Calculated properties

r2SCAN with HSE06's shift run on amorphous Al0.46Si0.29Ca0.25Ox (remark: a learned potential made the glass) finished: calculated band gap energy by the Tauc method = 6.04 eV, real part of the refractive index at 633 nm = 1.620
r2SCAN with HSE06's shift run on amorphous Si-Al-O-N (cation ratio Si:Al = 54:46, N/(N+O) = 0.17) (remark: a learned potential made the glass) finished: calculated band gap energy by the Tauc method = 5.70 eV, real part of the refractive index at 633 nm = 1.675
r2SCAN with HSE06's shift run on amorphous Ge–Sb–S (28 at.% Ge, 22 at.% Sb and 50 at.% S) (remark: a learned potential made the glass; this method failed a lab check: Tauc gap, between like materials) finished: calculated band gap energy by the Tauc method = 0.977 eV
r2SCAN with HSE06's shift run on amorphous Hf0.71Nb0.29Ox (remark: a learned potential made the glass) finished: calculated band gap energy by the Tauc method = 4.25 eV, real part of the refractive index at 633 nm = 2.181
r2SCAN with HSE06's shift run on amorphous Ge–P–Te–Se (8 at.% Ge, 15 at.% P, 42 at.% Te and 35 at.% Se) (remark: a learned potential made the glass; this method failed a lab check: Tauc gap, between like materials) finished: calculated band gap energy by the Tauc method = 0.821 eV
r2SCAN with HSE06's shift run on amorphous Si95Zr5 oxynitride with 40% N (remark: a learned potential made the glass) finished: calculated band gap energy by the Tauc method = 4.31 eV, real part of the refractive index at 633 nm = 1.716
r2SCAN with HSE06's shift run on amorphous Hf65Al35 oxide (remark: a learned potential made the glass) finished: calculated band gap energy by the Tauc method = 5.71 eV, real part of the refractive index at 633 nm = 1.970
r2SCAN with HSE06's shift run on amorphous Si–Sb–Te–S (7 at.% Si, 52 at.% Sb, 25 at.% Te and 16 at.% S) (remark: a learned potential made the glass; this method failed a lab check: Tauc gap, between like materials) finished: calculated band gap energy by the Tauc method = 0.488 eV
r2SCAN with HSE06's shift run on amorphous Si0.43La0.24Nb0.19Bi0.14Ox (remark: a learned potential made the glass) finished: calculated band gap energy by the Tauc method = 4.54 eV, real part of the refractive index at 633 nm = 1.900
r2SCAN with HSE06's shift run on amorphous Bi64Pb36 oxide (remark: a learned potential made the glass) finished: calculated band gap energy by the Tauc method = 2.94 eV, real part of the refractive index at 633 nm = 2.382
r2SCAN with HSE06's shift run on amorphous Ta0.74Bi0.26Ox (remark: a learned potential made the glass) finished: calculated band gap energy by the Tauc method = 4.28 eV, real part of the refractive index at 633 nm = 2.220
r2SCAN with HSE06's shift run on amorphous phosphorus-tellurium-selenium (10 at.% P, 40 at.% Te and 50 at.% Se) (remark: a learned potential made the glass; this method failed a lab check: Tauc gap, between like materials) finished: calculated band gap energy by the Tauc method = 0.876 eV
r2SCAN with HSE06's shift run on amorphous Si-O-N (N/(N+O) = 0.86) (remark: a learned potential made the glass) finished: calculated band gap energy by the Tauc method = 4.68 eV, real part of the refractive index at 633 nm = 1.991
r2SCAN with HSE06's shift run on amorphous Si-B-O-N (cation ratio Si:B = 60:40, N/(N+O) = 0.38) (remark: a learned potential made the glass) finished: calculated band gap energy by the Tauc method = 5.57 eV, real part of the refractive index at 633 nm = 1.651
r2SCAN with HSE06's shift run on amorphous Si0.69Al0.24Ca0.07Ox (remark: a learned potential made the glass) finished: calculated band gap energy by the Tauc method = 6.87 eV, real part of the refractive index at 633 nm = 1.526
r2SCAN with HSE06's shift run on amorphous Sb–Te (53 at.% Sb and 47 at.% Te) (remark: a learned potential made the glass; this method failed a lab check: Tauc gap, between like materials) finished: calculated band gap energy by the Tauc method = 0.445 eV